DFT results

## HfSiO4 in I41/amd, P on Si's site next to a vacancy of Si, charge 0, spin 1/2, about C1 symmetry, nucleus: P with 4 O at 1.54 to 1.55 Å, part of the defect, 4.4 Å from the atom with the most spin
DD-PBE0 on HSE06 geometries results
remark: the isotropic part lacks core polarization
isotropic ³¹P hyperfine coupling a: -0.26 MHz
axial ³¹P hyperfine coupling b (A∥ = a + 2b): 0.43 MHz

## cubic gallium(III) phosphide, oxygen–zinc complex (O(P)–Zn(Ga)), charge -1, spin 1/2, about Cs symmetry, nucleus: P with 4 Ga at 2.35 to 2.38 Å, 2.38 Å from the atom with the most spin, mean of 2 alike
HSE06 results
remark: this charge is never the stable one; the isotropic part lacks core polarization
isotropic ³¹P hyperfine coupling a: 114 MHz
axial ³¹P hyperfine coupling b (A∥ = a + 2b): 14.4 MHz

## zinc-blende indium(III) phosphide in F-43m, phosphorus-on-indium antisite defect (P(In)), charge +1, spin 1/2, about C3v symmetry, nucleus: P with 4 P at 2.28 to 2.61 Å, part of the defect, 2.61 Å from the atom with the most spin
r²SCAN on HSE06 geometries results
remark: its structure isn't quite that of the measured centre; the isotropic part lacks core polarization
isotropic ³¹P hyperfine coupling a: 2375 MHz
axial ³¹P hyperfine coupling b (A∥ = a + 2b): 21.9 MHz

## wurtzite gallium(III) nitride, phosphorus–phosphorus complex (P(N)–P(N)), charge +1, spin 1/2, about Cs symmetry, nucleus: P with 4 Ga at 2.23 to 2.29 Å, part of the defect and with the most spin, mean of 2 alike
PBEsol on HSE06 geometries results
remark: this charge is never the stable one; the isotropic part lacks core polarization; in a test radical the isotropic part was over 25% off the all-electron value
isotropic ³¹P hyperfine coupling a: 136 MHz
axial ³¹P hyperfine coupling b (A∥ = a + 2b): 101 MHz

## sinoite (disilicon dinitride oxide), carbon–phosphorus complex (C(N)–P(Si)), charge +1, spin 1/2, about C1 symmetry, nucleus: P with 1 O at 1.56 Å, 2 N at 1.63 to 1.65 Å and 1 C at 1.73 Å, part of the defect, 1.73 Å from the atom with the most spin
PBEsol on HSE06 geometries results
remark: the isotropic part lacks core polarization; in a test radical the isotropic part was over 25% off the all-electron value
isotropic ³¹P hyperfine coupling a: -66.6 MHz
axial ³¹P hyperfine coupling b (A∥ = a + 2b): 3.70 MHz

## zircon (ZrSiO4), nitrogen–phosphorus complex (N(O)–P(Si)), charge +1, spin 1/2, about Cs symmetry, nucleus: P with 3 O at 1.54 Å and 1 N at 1.63 Å, part of the defect, 1.63 Å from the atom with the most spin
DD-PBE0 on HSE06 geometries results
remark: the isotropic part lacks core polarization
isotropic ³¹P hyperfine coupling a: -87.2 MHz
axial ³¹P hyperfine coupling b (A∥ = a + 2b): -2.12 MHz